First-principles data

crystal & case & method & remark & result \\
\hline
CH3O adsorbate layer on the mixed Mo–Si termination of tetragonal MoSi2(110) & slab cell with a surface area of 1.25 nm² & optB88-vdW//rev-vdW-DF2 & not checked against measurements & mean formation energy per adsorbate (0.8 per nm², against CH4(g), H2O(g) and H2(g)) 0.10 eV; mean formation energy per adsorbate (2.4 per nm², against CH4(g), H2O(g) and H2(g)) 0.12 eV; mean formation energy per adsorbate (4.0 per nm², against CH4(g), H2O(g) and H2(g)) 0.18 eV; mean formation energy per adsorbate (5.6 per nm², against CH4(g), H2O(g) and H2(g)) 0.21 eV; mean formation energy per adsorbate (6.4 per nm², against CH4(g), H2O(g) and H2(g)) 0.25 eV; mean formation energy per adsorbate (7.2 per nm², against CH4(g), H2O(g) and H2(g)) 0.28 eV \\
adsorbed layer of Cl atoms on Al-terminated Al3Ti(110) & slab cell with a surface area of 1.4 nm² & RPBE//rev-vdW-DF2 & not checked against measurements; lies above a mixture of thinner and denser layers in rev-vdW-DF2 & mean formation energy per adsorbate (5.7 per nm², against Cl2(g)) -1.92 eV \\
an adlayer of CN on Al/Co-terminated CoAl(110) & 0.91 nm² cell & rev-vdW-DF2 & not checked against measurements; may be far too high, as forms that rebuild the surface were set aside & mean formation energy per adsorbate (12.1 per nm², against CH4(g), NH3(g) and H2(g)) 2.97 eV \\
adlayer of Cp on Pt(111) & slab cell with a surface area of 1.69 nm² & rev-vdW-DF2 & not checked against measurements & mean formation energy per adsorbate (0.6 per nm², against CH4(g) and H2(g)) 3.87 eV; mean formation energy per adsorbate (1.2 per nm², against CH4(g) and H2(g)) 3.98 eV; mean formation energy per adsorbate (1.8 per nm², against CH4(g) and H2(g)) 4.10 eV; mean formation energy per adsorbate (2.4 per nm², against CH4(g) and H2(g)) 4.22 eV; mean formation energy per adsorbate (3.0 per nm², against CH4(g) and H2(g)) 4.57 eV; mean formation energy per adsorbate (4.1 per nm², against CH4(g) and H2(g)) 5.11 eV \\
Al3Sc(111) (Al/Sc termination) with an N,N'-dimethylacetamidinate adlayer & 2.03 nm² cell, Me-amd: N,N'-dimethylacetamidinate & r²SCAN+rVV10//rev-vdW-DF2 & not checked against measurements & mean formation energy per adsorbate (3.4 per nm², against CH4(g), NH3(g) and H2(g)) 3.72 eV; mean formation energy per adsorbate (3.9 per nm², against CH4(g), NH3(g) and H2(g)) 4.05 eV \\
acetylacetonate (acac) adlayer on Ir(211) & 1.09 nm² cell, acac: acetylacetonate & RPBE//rev-vdW-DF2 & not checked against measurements; a forced packing, past saturation & mean formation energy per adsorbate (4.6 per nm², against CH4(g), H2O(g) and H2(g)) 7.40 eV \\
N(CH3)2 adlayer on the Si-terminated Mo5Si3(110) surface & slab cell with a surface area of 1.01 nm² & optB88-vdW//rev-vdW-DF2 & not checked against measurements; a forced packing, past saturation & mean formation energy per adsorbate (7.0 per nm², against CH4(g), NH3(g) and H2(g)) 1.95 eV \\
homoepitaxial W adatom layer on W(110) & slab cell with a surface area of 1.14 nm² & RPBE//rev-vdW-DF2 & not checked against measurements; lies above a mixture of thinner and denser layers in rev-vdW-DF2 & mean formation energy per adsorbate (3.5 per nm², against W(s)) 0.87 eV; mean formation energy per adsorbate (5.3 per nm², against W(s)) 0.79 eV; mean formation energy per adsorbate (7.0 per nm², against W(s)) 0.54 eV; mean formation energy per adsorbate (8.8 per nm², against W(s)) 0.49 eV; mean formation energy per adsorbate (10.5 per nm², against W(s)) 0.33 eV; mean formation energy per adsorbate (12.3 per nm², against W(s)) 0.21 eV \\
CN adsorbed on Mo(321) & slab cell with a surface area of 1.11 nm² & rev-vdW-DF2 & the surface itself rearranges; a forced packing, past saturation & mean formation energy per adsorbate (11.7 per nm², against CH4(g), NH3(g) and H2(g)) 1.41 eV; mean formation energy per adsorbate (12.6 per nm², against CH4(g), NH3(g) and H2(g)) 1.60 eV \\
Si/NiSi(111) adlayer system with atomic Si on the mixed Ni/Si termination & slab cell with a surface area of 1.16 nm² & optB88-vdW//rev-vdW-DF2 & not checked against measurements; at best metastable in rev-vdW-DF2 & mean formation energy per adsorbate (13.8 per nm², against SiH4(g) and H2(g)) -0.05 eV; mean formation energy per adsorbate (15.5 per nm², against SiH4(g) and H2(g)) 0.05 eV \\
atomic N adlayer on Si-terminated tetragonal WSi2(112) & slab cell with a surface area of 1.24 nm² & optB88-vdW//rev-vdW-DF2 & not checked against measurements; the surface itself rearranges; may be far too high, as forms that rebuild the surface were set aside & mean formation energy per adsorbate (12.1 per nm², against N2(g)) -0.77 eV; mean formation energy per adsorbate (12.9 per nm², against N2(g)) -0.72 eV \\
an adlayer of CN on Mo/N-terminated β-Mo2N(001) & 1.08 nm² cell & RPBE//rev-vdW-DF2 & not checked against measurements; the surface itself rearranges & mean formation energy per adsorbate (10.2 per nm², against CH4(g), NH3(g) and H2(g)) 3.01 eV; mean formation energy per adsorbate (11.1 per nm², against CH4(g), NH3(g) and H2(g)) 3.16 eV; mean formation energy per adsorbate (13.0 per nm², against CH4(g), NH3(g) and H2(g)) 3.44 eV \\
an adlayer of atomic Ir on Si-terminated IrSi(011) (axes b < a < c) & 1.57 nm² cell & RPBE//rev-vdW-DF2 & not checked against measurements; the surface itself rearranges; lies above a mixture of thinner and denser layers in rev-vdW-DF2; may be far too high, as forms that rebuild the surface were set aside & mean formation energy per adsorbate (10.2 per nm², against Ir(s)) 0.67 eV; mean formation energy per adsorbate (12.7 per nm², against Ir(s)) 0.59 eV \\
layer of F(ads) on Si-terminated C49-TiSi2(021) (axis convention a < c < b) & slab cell with a surface area of 1.36 nm² & RPBE//rev-vdW-DF2 & not checked against measurements; the surface itself rearranges; lies above a mixture of thinner and denser layers in rev-vdW-DF2 & mean formation energy per adsorbate (7.4 per nm², against F2(g)) -3.71 eV \\
NH adsorbed on Ni(111) & slab cell with a surface area of 0.85 nm² & RPBE//rev-vdW-DF2 & not checked against measurements; the surface itself rearranges & mean formation energy per adsorbate (11.8 per nm², against NH3(g) and H2(g)) 0.91 eV; mean formation energy per adsorbate (13.0 per nm², against NH3(g) and H2(g)) 1.11 eV; mean formation energy per adsorbate (14.2 per nm², against NH3(g) and H2(g)) 1.28 eV \\
C5H4Et adsorbed on Ru(10-11) & slab cell with a surface area of 0.93 nm² & r²SCAN+rVV10//rev-vdW-DF2 & not checked against measurements & mean formation energy per adsorbate (1.1 per nm², against CH4(g) and H2(g)) 4.73 eV; mean formation energy per adsorbate (2.2 per nm², against CH4(g) and H2(g)) 5.14 eV; mean formation energy per adsorbate (3.2 per nm², against CH4(g) and H2(g)) 5.58 eV \\
CH3O adsorbate layer on the Si termination of HfSi(210) (axis convention b < c < a) & slab cell with a surface area of 1.07 nm² & rev-vdW-DF2 & not checked against measurements & mean formation energy per adsorbate (0.9 per nm², against CH4(g), H2O(g) and H2(g)) -0.36 eV; mean formation energy per adsorbate (1.9 per nm², against CH4(g), H2O(g) and H2(g)) -0.38 eV; mean formation energy per adsorbate (3.7 per nm², against CH4(g), H2O(g) and H2(g)) -0.34 eV; mean formation energy per adsorbate (5.6 per nm², against CH4(g), H2O(g) and H2(g)) -0.18 eV; mean formation energy per adsorbate (7.5 per nm², against CH4(g), H2O(g) and H2(g)) -0.06 eV \\
adlayer of RhCp on Rh(111) & slab cell with a surface area of 1.57 nm² & optB88-vdW//rev-vdW-DF2 & not checked against measurements & mean formation energy per adsorbate (5.7 per nm², against Rh(s), CH4(g) and H2(g)) 5.93 eV \\
an adlayer of atomic F on Si-terminated PtSi(011) (axes b < a < c) & 1.58 nm² cell & RPBE//rev-vdW-DF2 & not checked against measurements & mean formation energy per adsorbate (0.6 per nm², against F2(g)) -4.32 eV; mean formation energy per adsorbate (2.5 per nm², against F2(g)) -4.33 eV; mean formation energy per adsorbate (5.1 per nm², against F2(g)) -4.33 eV \\
SiH adsorbed on Cu(111) & slab cell with a surface area of 0.9 nm² & rev-vdW-DF2 & - & mean formation energy per adsorbate (1.1 per nm², against SiH4(g) and H2(g)) -0.07 eV; mean formation energy per adsorbate (4.4 per nm², against SiH4(g) and H2(g)) -0.48 eV; mean formation energy per adsorbate (6.7 per nm², against SiH4(g) and H2(g)) -0.50 eV; mean formation energy per adsorbate (8.9 per nm², against SiH4(g) and H2(g)) -0.44 eV; mean formation energy per adsorbate (11.1 per nm², against SiH4(g) and H2(g)) -0.37 eV; mean formation energy per adsorbate (13.3 per nm², against SiH4(g) and H2(g)) -0.23 eV \\
adsorbed layer of O atoms on Si-terminated TaSi2(10-12) & slab cell with a surface area of 1.53 nm² & rev-vdW-DF2 & not checked against measurements; the surface itself rearranges & mean formation energy per adsorbate (13.8 per nm², against O2(g)) -3.82 eV; mean formation energy per adsorbate (15.7 per nm², against O2(g)) -3.77 eV \\
an adlayer of atomic P on Si-terminated MnP-type RhSi(011) (axes b < a < c) & 1.58 nm² cell & RPBE//rev-vdW-DF2 & not checked against measurements; lies above a mixture of thinner and denser layers in rev-vdW-DF2 & mean formation energy per adsorbate (5.1 per nm², against PH3(g) and H2(g)) -0.39 eV \\
adsorbed CH3CH(CH3)O on the N/Ti-terminated (100) surface of TiN & slab cell with a surface area of 1.07 nm² & rev-vdW-DF2 & not checked against measurements; the surface itself rearranges; at best metastable in rev-vdW-DF2; a forced packing, past saturation & mean formation energy per adsorbate (8.4 per nm², against CH4(g), H2O(g) and H2(g)) 3.61 eV \\
layer of atomic hydrogen adsorbed on the nitrogen-terminated (10-11) face of ε-TaN & slab cell with a surface area of 1.12 nm² & RPBE//rev-vdW-DF2 & not checked against measurements; lies above a mixture of thinner and denser layers in rev-vdW-DF2 & mean formation energy per adsorbate (10.7 per nm², against H2(g)) -0.53 eV \\